| formula | space group | case | method | remark | result |
|---|---|---|---|---|---|
| RuIr6Ga | P4/mmm | Zn substituting for Ga, 1 in 4 | HSE06 hybrid DFT | doubtful: it includes the strain energy of another functional's geometry | energy of substitution 0.73 eV |
| NbScSi | I4/mmm | neutral Si vacancy, 30-atom cell | GGA-PBEsol | - | average DOS within approximately ±0.4 eV of the Fermi level 0.877 states/eV per atom |
| (110) Cd4S3Se surface | Pmn2_1 | 10.9 Å film | HISS | - | calculated lowest direct band-gap energy E_dir 2.922 eV |
| (100) layered perovskite potassium tetrafluorozincate surface | - | 10.2 Å film | HISS | - | calculated E_g 7.05 eV |
| Pd3V | - | slab model of the (111) surface, about 11 Å thick, with Ni for the outermost Pd | GGA-PBEsol | - | E_vac − E_F 4.73 eV |
| Pd2TeSeO6 | Cm | - | optB88-vdW | - | V/N 14.7 A^3/atom |
| AmP (americium phosphide) | Fm-3m | (001) surface, 14.0 Å film | DFT-LDA | - | E_vac − E_F 3.87 eV |
| PdInPb | Ima2 | - | r2SCAN meta-GGA | - | V/N 21.8 A^3/atom |
| Ni5Ti | F-43m | - | r2SCAN+rVV10 | - | average DOS within approximately ±0.4 eV of the Fermi level 1.166 states/eV per atom |
| rock-salt ZnO | Fm-3m | neutral Zn vacancy, 32-atom cell, Zn-rich | PET-OMat-S (machine-learned potential) | - | E_f 3.46 eV |
| Cu2Zn2MnZr | Imm2 | - | GGA-PBEsol | - | average DOS within approximately ±0.4 eV of the Fermi level 0.708 states/eV per atom; spin polarization around the Fermi energy -73.33 %; maximum local spin moment 3.217 μ_B; magnetocrystalline anisotropy energy (positive for an easy axis) 0.000 meV per atom; MAE per unit volume (positive for easy-axis anisotropy) -0.003 MJ/m³; element-resolved orbital moment for the most magnetic element 0.018 μ_B |
| NbYb2AsO8 | I-4m2 | - | GGA-PBEsol | - | mean high-frequency relative permittivity 3.907; directionally averaged long-wavelength refractive index 1.977; birefringence Δn (n_e − n_o) 0.180 |
| (110) AgAuSb surface | F-43m | 4.5 Å film | MGGAC | - | average DOS within approximately ±0.2 eV of the Fermi level 0.531 states/eV per atom |
| NiLaGe3 | I4mm | Sb-on-Ge substitution (5-fold site), 1 in 15 | r2SCAN meta-GGA | - | energy of substitution 0.55 eV |
| MoN | P63/mmc | Ag substituting for Mo (site 2 of 2), 1 in 16 | vdW-DF2 | - | average DOS within approximately ±0.4 eV of the Fermi level 0.426 states/eV per atom |
| MoTiS4 | P-6m2 | Nb-on-Ti substitution, 25% Nb | r2SCAN+D3(BJ) | - | unit-cell edge length a 3.243 Å; unit-cell edge length c 12.18 Å; average distance from the impurity site to the 6 nearest atoms 2.433 Å; relative change in mean atomic volume 0.382 % |